ordered Pb₄Se₂.₅S₀.₅ (No. 12)
functional: SevenNet-l3i5 (machine-learned potential)
polycrystalline shear modulus in the Voigt-Reuss-Hill approximation: 4.36 GPa
Young's modulus (Voigt–Reuss–Hill average): 12.49 GPa
largest normal-mode wavenumber at the simulation cell's Brillouin-zone center: 178.8 cm⁻¹
Pb₄S₃–Pb₄Se₃ mixing energy (R3̄m endmembers as reference): 0.584 meV/atom
Poisson's ratio from the Hill-averaged bulk and shear moduli: 0.432
longitudinal wave velocity of the polycrystalline aggregate: 2.140 km/s